Compound	Space group	Method	Result
trigonal TiSnPtSe₆	P3m1	optB88-vdW	E_f -0.6 eV/atom
tetragonal TiNbIn	I4mm	HSE03	density of states within about 0.2 eV of the Fermi energy 0.954 states/eV per atom; average Fermi velocity 2.886 10⁵ m/s